Simulation summary

r2SCAN predicts that interstitial hydrogen adjacent to a substitutional zirconium impurity at the hafnium site in baddeleyite-type hafnium(IV) oxide (net spin 1 μB at charge 0 and 0 μB at charge -1, in a metastable form at charge 0) (remark: one charge is never the lowest (negative U)) has a mass-weighted atomic displacement between the relaxed 0 and -1 charge states of 3.13 amu^½ Å and a peak atomic displacement for the 0/-1 charge-state pair of 0.51 angstrom.

HSE06 predicts that interstitial hydrogen in beta-trisilicon tetranitride (net spin 0 μB at charge +1 and 1 μB at charge 0, in a metastable form at charge 0) (remark: one charge is never the lowest (negative U)) has a mass-weighted atomic displacement between the relaxed +1 and 0 charge states of 2.01 amu^½ Å and a peak atomic displacement for the +1/0 charge-state pair of 0.18 angstrom.